First-principles data

When a defect pair of a silicon atom occupying a zirconium lattice site and an yttrium atom occupying a zirconium lattice site (SiZr–YZr) in monoclinic ZrO2 (charge 0, spin 1/2, about C1 symmetry, nucleus: Zr with 7 O at 2.05 to 2.31 Å, 2.12 Å from the atom with the most spin) is calculated with PBEsol on HSE06 geometries (remark: a lower, rearranged state exists), the quadrupole coupling eQVzz/h of ⁹¹Zr is -27.2 MHz and the net spin on the atom (in its Voronoi cell) is -0.010 electrons.
We ran DD-PBE0 on HSE06 geometries on a defect pair of a carbon atom occupying an oxygen lattice site and a tantalum atom occupying a hafnium lattice site (CO–TaHf) in ZrHfO4 (space group Pc, monoclinic) (polar orthorhombic phase, Hf and Zr in alternate (001) planes, charge 0, spin 1/2, on the O site with 2 Hf and 1 Zr at a mean 2.11 Å, about C1 symmetry, nucleus: Zr with 6 O at 2.04 to 2.30 Å and 1 C at 2.26 Å, 2.26 Å from the atom with the most spin) (remark: not checked against measurements; this charge is never the stable one; the sign means little, as η is near 1) and found that its quadrupole coupling eQVzz/h of ⁹¹Zr is 15.5 MHz.
We ran r²SCAN on HSE06 geometries on a defect pair of a carbon atom occupying an aluminum lattice site and a zirconium atom occupying an aluminum lattice site (CAl–ZrAl) in sapphire (Al2O3) (charge +1, spin 1/2, about C3 symmetry, nucleus: Zr with 6 O at 2.00 to 2.10 Å, part of the defect, 3.07 Å from the atom with the most spin) (remark: this charge is never the stable one) and found that its quadrupole coupling eQVzz/h of ⁹¹Zr is -24.5 MHz and its net spin on the atom (in its Voronoi cell) is 0.007 electrons.
We ran r²SCAN on HSE06 geometries on Si on Al's site next to Zr on Al's site in wurtzite AlN (space group P63mc) (charge 0, spin 1, about C1 symmetry, nucleus: Zr with 5 N at 2.12 to 2.67 Å, part of the defect and with the most spin) (remark: not checked against measurements) and found that its quadrupole coupling eQVzz/h of ⁹¹Zr is 15.0 MHz.
When a defect pair of a zirconium atom occupying a hafnium lattice site and interstitial oxygen (Zr_{Hf}–O_{i}) in ferroelectric orthorhombic HfO2 (charge +1, spin 1/2, about C1 symmetry, nucleus: Zr with 8 O at 2.05 to 2.30 Å, part of the defect, 2.2 Å from the atom with the most spin) is calculated with r²SCAN on HSE06 geometries (remark: this charge is never the stable one; the electron may be partly the host's own), the quadrupole coupling eQVzz/h of ⁹¹Zr is 35.5 MHz and the net spin on the atom (in its Voronoi cell) is -0.008 electrons.
We ran PBEsol on HSE06 geometries on Al on Si's site next to a vacancy of O in ZrSiO4 (space group I41/amd) (charge 0, spin 1/2, about Cs symmetry, nucleus: Zr with 7 O at 2.09 to 2.23 Å, 3.07 Å from the atom with the most spin) and found that its quadrupole coupling eQVzz/h of ⁹¹Zr is -36.1 MHz and its net spin on the atom (in its Voronoi cell) is 0.118 electrons.
We ran DD-PBE0 on HSE06 geometries on Zr on Si's site next to Zr on Si's site in alpha-quartz SiO2 (space group P3221) (charge -1, spin 1/2, about C1 symmetry, nucleus: Zr with 4 O at 1.97 to 1.99 Å, part of the defect and with the most spin) (remark: not checked against measurements; a lower, rearranged state exists) and found that its quadrupole coupling eQVzz/h of ⁹¹Zr is 57.7 MHz.